## CsBS₄ (P4/ncc)
r2SCAN+rVV10 results
volume: 24 Å³ per atom

## RuP (Pnma), (011) facet
RPBE results
adsorption energy of H by RPBE: -0.15 eV

## PtTi₅O₁₂ (P2₁2₁2)
r²SCAN results
formation energy: -2.9 eV per atom

## Pb₂ScHf₃N₃ (Pmm2)
r²SCAN results
volume: 17 Å³ per atom

## RhAlGe (F-43m), (211) facet
r²SCAN results
surface energy: 1.3 J/m²

## TiPd5Te (P4/mmm), (001) surface
RPBE results
adsorption energy of H by RPBE: -0.08 eV

## MgPtCd (F-43m), (111) facet
r²SCAN results
surface energy: 0.8 J/m²

## Cs₇Zn₁₂InSe₁₆ (P1)
r2SCAN+rVV10 results
formation energy: -1.0 eV per atom